Simulation summary

Compound  Case  Method  Remark  Result
a-Y₂Si₂O₇  reaction Si-O + HF → Si-F + H-O of one molecule with one Si-O bond, at one 1.65 Å bond picked for a low product, with the attacked Si bonded to 4 O, and the leaving O to 1 Si and 2 Y at angles of 92° and 122° to the bond  PBE0-D3(BJ) on r2SCAN+rVV10 geometries  a learned potential made the glass; the molecule falls apart with no barrier  calculated Eg(Γ) of the product cell 6.67 eV
a-SiBCN containing 8 at.% H (Si₂₈B₂₄N₅₄C₈H₁₀ cell)  reaction B-C + HBr → B-Br + H-C of one molecule with one B-C bond, at one 1.65 Å bond picked as typical, with the attacked B bonded to 2 N and 1 C, and the leaving C to 3 B and 1 Si at angles of 103°, 113° and 117° to the bond  PBE0-D3(BJ) on r2SCAN+rVV10 geometries  the glass is a bond-switching model; this glass's gap and easiest reactions may be those of defects  calculated zone-centre energy gap of the cell prior to the molecule's arrival 4.09 eV
amorphous As2Se3  reaction As-Se + HCl → As-Cl + H-Se of one molecule with one As-Se bond, at one 2.42 Å bond picked as typical, with the attacked As bonded to 3 Se, and the leaving Se to 2 As at an angle of 100° to the bond  PBE0-D3(BJ) on r2SCAN+rVV10 geometries  a learned potential made the glass  calculated zone-centre energy gap of the cell prior to the molecule's arrival 2.72 eV; calculated band gap Eg of the simulation cell (Γ point, pre-reactive complex) 2.66 eV; calculated Eg(Γ) of the product cell 2.65 eV
amorphous Nb2O5  reaction Nb-O + HF → Nb-F + H-O of one molecule with one Nb-O bond, at one 2 Å bond picked as typical, with the attacked Nb bonded to 6 O, and the leaving O to 2 Nb at an angle of 163° to the bond  PBE0-D3(BJ) on r2SCAN+rVV10 geometries  a learned potential made the glass  calculated zone-centre energy gap of the cell prior to the molecule's arrival 5.09 eV; calculated band gap Eg of the simulation cell (Γ point, pre-reactive complex) 5.10 eV
a-Hf₂Si₂O₅N₂  reaction Si-O + HBr → Si-Br + H-O of one molecule with one Si-O bond, at one 1.68 Å bond picked as typical, with the attacked Si bonded to 2 O and 2 N, and the leaving O to 1 Si and 2 Hf at angles of 92° and 127° to the bond  PBE0-D3(BJ) on r2SCAN+rVV10 geometries  a learned potential made the glass; the molecule falls apart with no barrier; the attacked bond doesn't fully break  calculated Eg(Γ) of the product cell 4.79 eV
a-InGaZnO₄  reaction Ga-O + H2O → Ga-OH + H-O of one molecule with one Ga-O bond, at one 1.87 Å bond picked as typical, with the attacked Ga bonded to 5 O, and the leaving O to 1 Ga, 2 Zn and 1 In at angles of 103°, 106° and 131° to the bond  PBE0-D3(BJ) on r2SCAN+rVV10 geometries  a learned potential made the glass  calculated zone-centre energy gap of the cell prior to the molecule's arrival 3.24 eV; calculated band gap Eg of the simulation cell (Γ point, pre-reactive complex) 3.43 eV
amorphous Si4O5N2  reaction Si-N + HBr → Si-Br + H-N of one molecule with one Si-N bond, at one 1.75 Å bond picked for a low transition state, with the attacked Si bonded to 2 O and 2 N, and the leaving N to 3 Si at angles of 115° and 129° to the bond  r2SCAN+rVV10  a learned potential made the glass; the attacked bond doesn't fully break  calculated electronic gap of the cell at k = 0 in the transition state (TS) 4.06 eV; calculated Eg(Γ) of the product cell 4.40 eV